DFT results

LiTl2Bi3Se6 in C2/m, -0.75% biaxial strain parallel to (010)
functional: PET-OMat-S (machine-learned potential)
elastic strain energy: 0.640 meV per atom
average in-plane normal stress (+ tensile, − compressive): -0.483 GPa

Ge3SiO8 in P2/m, -0.8% strain applied along the [001] axis
functional: PBE
elastic strain energy: 0.433 meV per atom
applied uniaxial stress (σ > 0 for tension): -1.596 GPa

tungsten dinitride (WN2) in P-6m2, -1% strain applied along the [1-100] axis
functional: r2SCAN
elastic strain energy: 1.627 meV per atom
applied uniaxial stress (σ > 0 for tension): -5.495 GPa

In5Sn in R32, -2% biaxial strain parallel to (0001)
functional: PBE+SOC
remark: doubtful
elastic strain energy: 2.160 meV per atom

HfNbCr2Mo4 in P4/mmm, +2% uniaxial strain along [001]
functional: r2SCAN
elastic strain energy: 5.225 meV per atom
applied uniaxial stress (σ > 0 for tension): 5.582 GPa

La3YO6 in Pm, -1% biaxial strain parallel to (001)
functional: BLYP
elastic strain energy: 0.814 meV per atom
average in-plane normal stress (+ tensile, − compressive): -0.740 GPa

GeSi9 in Imm2, +2.25% [100]/[001] shear strain
functional: GFN1-xTB (tight binding)
elastic strain energy: 2.021 meV per atom
shear stress: 1.271 GPa

HfZrNb2O8 in Pm, -1.5% strain applied along the [001] axis
functional: MACE-MPA-0 (machine-learned potential)
elastic strain energy: 0.738 meV per atom
applied uniaxial stress (σ > 0 for tension): -1.373 GPa

PtNi3GeSi3 in Pm, -1.2% biaxial strain parallel to (010)
functional: PET-OMat-S (machine-learned potential)
elastic strain energy: 1.454 meV per atom
average in-plane normal stress (+ tensile, − compressive): -1.416 GPa

Mg2AsCl in P3m1, under biaxial strain of +2.4% in the (0001) plane, other dimensions fixed
functional: PBE+D3(BJ)
elastic strain energy: 10.06 meV per atom
average in-plane normal stress (+ tensile, − compressive): 2.778 GPa

indium monoantimonide (InSb), -0.8% strain applied along the [111] axis
functional: LDA
elastic strain energy: 0.413 meV per atom
applied uniaxial stress (σ > 0 for tension): -0.529 GPa

Nb2V2CN3 in Cm, -3% uniaxial strain along [001], other dimensions held
functional: PET-OMAD-S (machine-learned potential)
elastic strain energy: 13.60 meV per atom
applied uniaxial stress (σ > 0 for tension): -15.43 GPa